Computed values

crystal & symmetry & case & method & remark & result \\
\hline
Cl loss from adsorbed Mo(NH2)Cl4 to give Mo(NH2)Cl3* and Cl* on β-Mo2N(001) with Mo/N termination & - & - & r2SCAN+rVV10//rev-vdW-DF2 & the same calculation in rev-vdW-DF2 missed its lab check; may include the slab's own magnetism & activation energy from the adsorbed reactant 0.27 eV \\
amorphous InGaZnO4 & - & O atom (neighbours Ga at 1.81 Å (which has 4 O), Zn at 1.95 Å (4 O), In at 2.06 Å (4 O); 2.67 Å from the defect) at an O vacancy (charge +1; the missing O was bonded to 2 In and 1 Zn; nearest metals In at 1.9 Å, In at 1.9 Å, Zn at 2.9 Å, Zn at 3.4 Å and Ga at 3.6 Å) & HSE06 on r2SCAN geometries & not checked against measurements; a learned potential made the glass; this form is never the stable one in HSE06 & isotropic ¹⁷O hyperfine constant a_iso -41.2 MHz; ¹⁷O hyperfine tensor eigenvalue closest to zero -28.5 MHz; intermediate-magnitude principal component of the oxygen-17 hyperfine interaction -28.6 MHz; largest-magnitude ¹⁷O A-tensor principal component -66.4 MHz \\
AlCl3 at the mono-H-terminated Si(110) surface, one H per topmost Si & - & coverage 0.80 × 10¹⁴ cm⁻², molecular state & ωB97M-V//r2SCAN+rVV10 & not checked against measurements; counts from the monomer, though the vapour can be largely dimers & ΔE_ads (negative means binding) -0.68 eV \\
gas-phase reaction IrO3 → IrO2 + O & - & - & RPBE//PBE0-D3(BJ) & not checked against measurements & ΔHr(T = 298 K) 463.6 kJ mol⁻¹ \\
gaseous FeH(CO)2 & - & name: dicarbonylhydridoiron & CCSD(T)//ωB97X-D3(BJ) & not checked against measurements & vertical detachment energy of the anion 2.10 eV \\
adsorbate-free TiN(100) paired with non-crystalline SiO2 bearing 4.1 OH per square nanometre & - & initial uptake of (benzene)(1,3-cyclohexadiene)ruthenium after the inhibitor acetic acid (100 Pa; a full layer wherever it stays), precursor pressure of 10 Pa & transition-state theory on rev-vdW-DF2//r2SCAN+rVV10 (no better than guessing on published processes) & this method missed its lab check on sticking probabilities; first steps on ideal surfaces, not a film's selectivity; one patch of a glass that a learned potential made; the slab has a lower form; this approach missed its lab check on selectivity; uptake on SiO2 may be too low; uptake on TiN(100) is rough & decimal log of the ratio of uptake rates on TiN(100) and on SiO2 at 150 °C -24.9 \\
hydroxylated α-cristobalite SiO2(101) (4.9 OH/nm², single silanols) & - & etch step (*O)3Si(OCH3) + HCl(g) → (*O)3SiCl + CH3OH(g) (HCl replacing OCH3), supercell cross-section 1.63 nm² & RPBE//r2SCAN+rVV10 & r2SCAN+rVV10 missed its lab check on barriers & E(TS) − E(adsorbed reactants) 1.44 eV; transition state energy ETS referenced to the free reactants 1.32 eV; reverse barrier from the adsorbed products 1.10 eV \\
LuPdIn & P-62m & after r2SCAN structural relaxation & PBEsol + Boltzmann transport with a constant relaxation time & the same calculation in r2SCAN missed its lab check on Hall coefficients for a constant mean free path; the mean Hall coefficient's sign depends on the scattering that is assumed; so anisotropic that a polycrystal's value can lie far from the mean & weak-field ordinary Hall coefficient at 295 K with the magnetic field along the a axis 1.94 ×10⁻¹⁰ m³/C; ordinary part of the weak-field Hall coefficient at 295 K for H//c (RH < 0 if electron-like) 5.61 ×10⁻¹⁰ m³/C; direction-averaged initial slope dρ_H/dB of the ordinary Hall resistivity at 295 K (negative if electron-like) 3.17 ×10⁻¹⁰ m³/C \\
one W atom on substrate-free graphene with a complex of one C vacancy and 3 N substitutionals on its rim sites & - & - & HSE06+rVV10 on r2SCAN+rVV10 geometries & the same calculation in r2SCAN+rVV10 missed its lab check & ETS (through-sheet penetration, free atom = 0) -2.47 eV; energy at the through-sheet saddle point with respect to an adatom on the defect-free sheet -1.92 eV \\
gaseous InMe3(thf)⁺ & - & doublet, cation of: trimethyl(tetrahydrofuran)indium & ωB97X-D3(BJ) & - & center-to-ligand d_min(In–C) 2.104 Å; longest centre–ligand distance r_max(In–C) 2.614 Å; r(In-O) 2.236 Å; C-In-C bond angle (min.) 96 deg; max. bond angle C-In-C 156 deg; min ∠C-In-O 91 deg \\
gaseous Au(C2H4)⁻ & - & singlet, in loosely held pieces, anion of: (ethylene)gold & ωB97X-D3(BJ) & - & d_min(Au–C) 3.874 Å \\
gas-phase reaction GaMe2(iPr-amd) → GaMe2 + iPr-amd & - & iPr-amd: N,N'-diisopropylacetamidinato & a collision-limit estimate on ωB97M-V//PBE0-D3(BJ) & not checked against measurements & log10 of an upper bound on the high-pressure rate constant in s⁻¹ at 200 °C -25.4; log10 of an upper bound on the high-pressure rate constant in s⁻¹ at 300 °C -17.4; log10 of an upper bound on the high-pressure rate constant in s⁻¹ at 400 °C -11.8 \\